Within HSE06, the O self-interstitial in bixbyite In2O3 (charge +1, spin 1/2, about C1 symmetry, nucleus: In with 6 O at 2.13 to 2.25 Å, 4.85 Å from the atom with the most spin) (remark: the isotropic part lacks core polarization) is found to have a principal ¹¹⁵In hyperfine coupling constant of smallest magnitude of -3.19 MHz, an indium-115 hyperfine tensor eigenvalue with the second-largest absolute value of -4.72 MHz and a principal ¹¹⁵In hyperfine coupling constant of largest magnitude of -4.85 MHz.